Calculated properties

transition-state theory on rev-vdW-DF2//r2SCAN+rVV10 run on amorphous Al2O3 with 7.2 OH per nm², reaction PhCOOH → C7H5O2* + H* (by O-H scission; PhCOOH = benzoic acid), 1.11 nm² cell, gas at 10 Pa (remark: this method missed its lab check on sticking probabilities; includes a surface proton's move; one patch of a glass that a learned potential made; other bonds change too; the slab has a lower form) finished: log10 of the rate constant from the adsorbed state in s⁻¹ at 250 °C = 11.1
DFT (r2SCAN) run on (111) symmetric tilt boundary about the [1-10] axis in rutile-phase SnO2 (remark: not checked against measurements) finished: work of separation of the interface = 3.16 J/m^2
hybrid DFT (HSE06) run on Ga1 In1 O4 Zn1 (P2/m), Ga vacancy, Ga and Zn ordered in rows, charge -2, spin 1/2, about Cs symmetry, nucleus: Ga with 5 O at 1.81 to 2.15 Å, 2.15 Å from the atom with the most spin (remark: this charge is never the stable one; a lower, rearranged state exists; the state is in doubt; the isotropic part lacks core polarization) finished: smallest-magnitude principal value of the ⁶⁹Ga hyperfine tensor = -52.4 MHz, ⁶⁹Ga A-tensor eigenvalue of intermediate magnitude = -53.2 MHz, gallium-69 hyperfine parameter along the principal axis of strongest coupling = -55.3 MHz
transition-state theory on HSE06-D3(BJ)//r2SCAN+rVV10 run on methylated amorphous SiO2 (a model of SiOCH), with 2.8 Si-CH3 and 1.4 OH per nm², reaction O-H* + MoCl5 → O-MoCl4* + HCl at a full inhibitor layer of (dimethylamino)trimethylsilane (bound by SiMe3(NMe2) + H* → SiC3H9* + C2H7N; 0.7 per nm²), 1.45 nm² cell, gas at 10 Pa (remark: not checked against measurements; one patch of a glass that a learned potential made; the slab may have a lower form; with estimated vibrations) finished: log10 of the rate constant from the adsorbed state in s⁻¹ at 400 °C = -4.9